First-principles data

When the surface reaction CH₃CHC(O)CHCHCHCH_ads → CH₃CHC(O)CHCHCHC_ads + H_ads on single-crystal Ir(111) is calculated with harmonic transition-state theory on r2SCAN+rVV10//rev-vdW-DF2 (remark: the same calculation in rev-vdW-DF2 missed its lab check on barriers), the log₁₀ of the forward rate constant kf (s⁻¹) at 200 °C is 9.0, the log₁₀ of the forward rate constant kf (s⁻¹) at 300 °C is 9.7, the log₁₀ of the forward rate constant kf (s⁻¹) at 400 °C is 10.3 and the log10 of the reverse rate constant in s⁻¹ at 300 °C, per site at unit coverages is 7.7.
We ran r2SCAN ΔSCF on r2SCAN+rVV10 geometries on an N atom (in C8H25HfN4; bonded to 2 C and Hf; one of 2 alike) of reacted Hf(NMe2)4 (turned into C8H25HfN4 (with H from the slab, on O and Ti)) on hydroxylated anatase TiO₂(001) at a terminal OH coverage of 4.7 nm⁻² (surface concentration Γ = 0.78 nm⁻²) (remark: its lab check passed, but had no case like this; the real surface's full reconstruction is left out; other products may be lower) and found that its EB(N 1s) (adsorbate-free surface E_vac = 0, calibrated to one experimental line) is 402.97 eV.
We ran rev-vdW-DF2 on an ordered monolayer of the thiol C8H18S (R-SH → RS* + ½ H2, R = octyl) on clean TiN(100) surface (grafting density 3.74 molecules/nm², 1 per simulation cell) and found that its number of gauche dihedrals in the tail chains is 0 per cell, its average number of bonds between adsorbate and surface, Nb is 1 per molecule and its S(molecule)–Ti(surface) bond length is 2.40 Å.
We ran LAK ΔSCF on r2SCAN geometries on an In atom (with a share of the trapped electrons; neighbours O at 2.15, 2.18, 2.19 and 2.20 Å; nearest metal In at 2.97 Å; 2.79 Å from the defect) at interstitial H (charge -1; as a hydroxyl; nearest metals In at 2.5 Å, In at 2.7 Å, In at 2.7 Å, In at 2.7 Å and In at 2.8 Å) in amorphous InGaO_x (In/Ga = 3/1) (remark: not checked against measurements; a learned potential made the glass; it may ionize in a larger cell; metals trap two of the electrons, and in HSE06 such forms are almost never as stable as charge +1; without the cell's charged background, about 0.2 eV higher per unit of positive charge) and found that its ΔBE(In 3d) relative to the In mean in the defect-free film is -0.68 eV.
We ran r2SCAN-D4/SMD//B3LYP-D4 on the aqueous cleavage of the Si-O bond of Si(OSiH3)2(NH2)-OSiH3 (a cluster model of silicon oxynitride) by HF with H3O⁺ (3 further explicit waters, etchant at 1 mol/L, its parts already together, associative path) (remark: this method missed its lab check) and found that its ΔG_TS4 relative to the sum of the isolated reactants (Si-O scission, T = 25 °C) is -8.5 kJ/mol and its ΔG(separated reactants → product complex) at 25 °C is -30.5 kJ/mol.
When the etch step (*O)3SnF + HF(g) + H2O(g) → (*O)2SnF2···*OH + H2O(g) (HF adding across the Sn-O back bond, with H2O as the proton's relay; Sn in place of the reacting Si atom) on hydroxylated α-cristobalite SiO₂(101) (4.9 OH/nm², single silanols) (in-plane cell area of 1.63 nm²) is calculated with HSE06-D3(BJ)//r2SCAN+rVV10 (remark: not checked against measurements), the co-adsorption energy of the two reactant molecules (negative if bound) is -1.49 eV, the ΣE(isolated products) − ΣE(isolated reactants) is -0.71 eV, the energy of the separated products relative to the separated reactants for the best site found is -0.80 eV, the final-state energy relative to the separated reactants (products still adsorbed) is -1.49 eV and the desorption energy E_des of the volatile product is 0.78 eV.
When the reaction Ru(EtCp)2* + O* → Ru(cyclo[C(CHCH3)CHCHCHCH])(EtCp)* + OH* on Ru(0001) precovered with 7.5 O per nm² (1.59 nm² cell) is calculated with RPBE//rev-vdW-DF2, the activation energy Ea (reference: reactants adsorbed separately) is 2.01 eV.
We ran LAK ΔSCF on r2SCAN geometries on a Ga atom (neighbours O at 1.86, 1.94, 1.97 and 2.14 Å; H at 1.61 Å; nearest metal Ga at 2.94 Å; 1.61 Å from the defect) at an O vacancy holding one H (charge +1; as H on metal; the missing O was bonded to 3 Ga; nearest metals Ga at 1.9 Å, Ga at 2.3 Å, Ga at 2.3 Å, Zn at 2.5 Å and Ga at 3.4 Å) in amorphous In-Ga-Zn-O (In:Ga:Zn = 1:2:1) (remark: not checked against measurements; a learned potential made the glass; without the cell's charged background, about 0.2 eV higher per unit of positive charge) and found that its ΔBE(Ga 2p) relative to the Ga mean in the defect-free film is -0.30 eV.
We ran optB88-vdW//r2SCAN+rVV10 on tricarbonyl(cycloheptatriene)molybdenum adsorbed on a full inhibitor layer of 3-hexyne (bound by hexyne → C6H9* + ½ H2; 3.3 per nm²), less one molecule per cell, on clean molybdenum (110) surface (supercell area of 1.54 nm²) (remark: not checked against measurements) and found that its molecular adsorption energy (negative if bound) is -0.77 eV.
We ran PBE0-D3(BJ)//ωB97X-D3(BJ) on the gas-phase dissociative electron attachment e⁻ + SnCl4(OMe2) → SnCl4⁻ + Me2O (remark: not checked against measurements) and found that its thermochemical reaction threshold ΔE(0 K) is -2.16 eV.
We ran ωB97M-V//ωB97X-D3(BJ) on gaseous AlCl2(NSi2H6) (name: dichloro(disilylamido)aluminium) and found that its vertical ionization energy is 10.12 eV.
When gallium substituting for zirconium in monoclinic ZrO₂ in No. 14 (q = -1) is calculated with r2SCAN meta-GGA, the minimum principal value of the onsite force-constant tensor Φii of the gallium atom is 9.8 eV/Å², the Ga self-force constant in the principal direction of intermediate stiffness is 11.7 eV/Å² and the on-site force constant of Ga along the stiffest direction is 15.3 eV/Å².
When a surface O atom (bonded to H and Zn, and to B of the adsorbate; 0.7 Å above the adsorbate-free surface's top heavy atom) beside reacted BCl3 (split into BCl (on O) and 2 × Cl (on Zn)) on hydroxylated (0001) surface of wurtzite ZnO with 5.6 bridging OH groups per nm² (surface concentration Γ = 0.92 nm⁻²) is calculated with r2SCAN on r2SCAN+rVV10 geometries (remark: the slab has an unscreened polarization field; other products may be lower), the ground-state QTAIM charge of O is -1.46 e and the Q_Bader of O (final state, incl. core-hole charge) is -0.89 e.
We ran r2SCAN with half a core hole on an O atom (neighbours Ga at 1.81 Å (which has 4 O), Zn at 1.92 Å (4 O), In at 2.11 Å (5 O); 2.8 Å from the defect) at an O vacancy (charge 0; the missing O was bonded to 2 In, 1 Ga and 1 Zn; nearest metals Ga at 1.8 Å, In at 2.1 Å, In at 2.1 Å, Zn at 2.5 Å and Ga at 3.5 Å) in amorphous In-Ga-Zn-O (In:Ga:Zn = 5:1:3) (remark: such values missed their lab check; a learned potential made the glass) and found that its chemical shift of the O K absorption edge onset vs. the same atom with the defect absent is -0.87 eV and its defect-induced shift of the same atom's O K-edge absorption centroid is 0.07 eV.
We ran scalar-relativistic r2SCAN on an isolated pair of neutral K and Kr atoms (lowest electronic state found, spin-unrestricted) and found that its net number of unpaired spins at a separation of 3.25 Å is 1 and its net number of unpaired spins at a separation of 3.5 Å is 1.
We ran scalar-relativistic r2SCAN on the isolated neutral Os–Pb diatomic system (lowest-energy electronic solution found) and found that its E_HOMO at R = 0.45 Å is -3.66 eV, its E_HOMO at R = 0.5 Å is -2.29 eV, its E_HOMO at R = 0.6 Å is -5.06 eV, its E_HOMO at R = 0.7 Å is -5.36 eV, its E_HOMO at R = 0.8 Å is -5.47 eV and its E_HOMO at R = 0.9 Å is -5.68 eV.
When α-Ta₂C in No. 164 (r2SCAN-optimized geometry) is calculated with LAK, the ⟨vF⟩ is 7.16 ×10⁵ m/s.
When germanium-doped ZrO₂, monoclinic P21/c polymorph, 6.25% cation-site doping (-2% biaxial strain relative to the polar phase's (001) plane, lowest-energy orientation for this phase, one Zr₃₀Ge₂O₆₄ SQS cell) is calculated with HSE06 on r2SCAN+rVV10 geometries (remark: not checked against measurements), the energy of the highest filled state with respect to the polar Pca2_1 film's, with the anions as the alignment reference is 0.05 eV and the E_CBM − E_CBM(polar Pca21 film), aligned at the anions is -0.33 eV.
We ran ωB97M-V//r2SCAN+rVV10 on the reaction Sc* + TMEDA(g) → Sc(TMEDA)* (TMEDA = tetramethylethylenediamine) at a top Sc atom (originally bonded to 5 F) on fivefold site of ScF₃(100) (cell area 1.62 nm²) (remark: not checked against measurements) and found that its energy of reaction for ligand uptake is -2.30 eV.
We ran LC-ωPBE-D3(BJ)/SMD//B3LYP-D4 on aqueous-phase Si–H hydrolysis of SiH₃-H by H2O (pure water, 3 explicit water molecules added, direct reaction, no adduct formed) (remark: this method missed its lab check) and found that its activation free energy at 25 °C (largest rise from the reactants or any earlier minimum) is 126.4 kJ/mol and its log10(k_Eyring/s⁻¹) per bond at 25 °C in pure water is -9.3.
We ran r2SCAN+rVV10 on an isolated slab of 6 cation layers cut parallel to the (-201) plane of β-Ga₂O₃ (space group C2/m) (12.2 × 3.0 × 5.8 Å cell setting, 2×1 lateral supercell, uptake of 2 HCl per 45 Å² of each surface) (remark: the same calculation in HSE06 missed its lab check; sensitive to the arrangement of H; the k-mesh can miss a band edge) and found that its average bulk-referenced IP of the two surfaces is 8.68 eV.
When the reaction [C2F3O2]* + Ru(EtCp)2 → EtCp* + [C2F3O2]Ru(EtCp) (Ru(EtCp)2 = bis(ethylcyclopentadienyl)ruthenium) at a full inhibitor layer of CF3COOH (bound by CF3COOH + NH2* → C2O2F3* + NH3; 3.4 per nm²), less one molecule per cell, on a-Si₃N₄ with 4.3 NH₂/nm² and 4.3 NH/nm² (supercell area of 1.16 nm²) is calculated with r2SCAN+rVV10 (remark: not checked against measurements; from a constrained structure, not a true saddle; its edge-sharing tetrahedra may be unusually reactive; one patch of a glass that a learned potential made; the slab has a lower form), the ETS relative to the separated reactants is 4.14 eV and the ΔE‡ (from the adsorbed state) is 5.05 eV.
When a Ga atom (neighbours O at 1.83, 1.88 and 1.89 Å; H at 1.58 Å; nearest metal Ga at 2.99 Å; 1.58 Å from the defect) at an O vacancy holding two H (charge 0; as two H on metals; the missing O was bonded to 2 Ga and 1 Zn; nearest metals Ga at 1.7 Å, Zn at 2.0 Å, Ga at 2.0 Å, Ga at 3.1 Å and In at 3.4 Å) in amorphous In-Ga-Zn-O (In:Ga:Zn = 1:3:2) is calculated with r2SCAN ΔSCF (remark: not checked against measurements; a learned potential made the glass), the ΔBE(Ga 2p) relative to the Ga mean in the defect-free film is -0.19 eV.
We ran GGA-PBEsol on F on O's site in a stack of amorphous HfO2 and amorphous SiO2 between TiN(001) electrodes with 1.7 more O per nm² (site 2.1 Å from the electrode's outer plane (interface 1, amorphous HfO₂), 2 Hf + 1 Ti neighbours, 8.6×10¹³ /cm²) (remark: one site in one model; not checked against measurements) and found that its defect formation energy at the electrode Fermi level, referenced to F₂ and O₂ molecules is 0.31 eV.
When the reaction Rh(EtCp)(CO)2* + O* → Rh(CO)2* + cyclo[C(CH2CH3)(O)CHCHCHCH]* on Rh(111) is calculated with optB88-vdW//rev-vdW-DF2 (remark: the same calculation in rev-vdW-DF2 missed its lab check; the saddle is only one stage's, and another may be higher; DFT didn't follow the whole path), the activation energy Ea (reference: reactants adsorbed separately) is 1.84 eV.
When the gas-phase dissociative ionization e⁻ + SiF3(StBu) → SiF2(StBu)⁺ + F + 2 e⁻ is calculated with ωB97M-V//ωB97X-D3(BJ) (remark: not checked against measurements), the thermochemical reaction threshold ΔE(0 K) is 13.94 eV.
We ran PBEsol + defect scattering theory on off-center O on Al's site in Ni₂Al₃ in No. 164 (Al (1a) site) (remark: not checked against measurements) and found that its Tr(Δρ0)/(3c) (c → 0) is 27.4 μΩ cm per at.%.
When MeNH2 adsorbed on bare Si(100), with buckled dimers (p(2×2)) (undissociated, 0.85 molecules/nm²) is calculated with rev-vdW-DF2//r2SCAN+rVV10 (remark: the same calculation in r2SCAN+rVV10 missed its lab check), the adsorption energy (negative if bound) is -1.73 eV.
We ran scalar-relativistic r2SCAN on an isolated pair of neutral Sc and Co atoms (lowest electronic state found, spin-unrestricted) and found that its net number of unpaired spins at a separation of 1.1 Å is 0.00, its net number of unpaired spins at a separation of 1.2 Å is 0.00, its net number of unpaired spins at a separation of 1.3 Å is 0.00, its net number of unpaired spins at a separation of 1.4 Å is 0.00, its net number of unpaired spins at a separation of 1.5 Å is 0.00 and its net number of unpaired spins at a separation of 1.6 Å is 0.00.
We ran r2SCAN+rVV10 on pyridine adsorbed on fluorinated monoclinic HfO2(-111), with 18.3 F per nm² (undissociated, 0.76 molecules/nm²) (remark: not checked against measurements; the surface is metastable, as it has a lower form; a bond of the surface opens) and found that its adsorption energy (negative if bound) is -1.45 eV.
We ran B2GP-PLYP-D3(BJ)//ωB97X-D3(BJ) on the gas-phase dissociative ionization e⁻ + Rh(EtCp)(cod) → Rh(cod)⁺ + EtCp + 2 e⁻ (cod: 1,5-cyclooctadiene) (remark: not checked against measurements) and found that its thermochemical reaction threshold ΔE(0 K) is 10.30 eV.
We ran PBE0-D3(BJ)//ωB97X-D3(BJ) on the gas-phase dissociative ionization e⁻ + HNEtMe → NHEt + CH3⁺ + 2 e⁻ (parent molecule: ethylmethylamine) and found that its thermochemical reaction threshold ΔE(0 K) is 13.32 eV.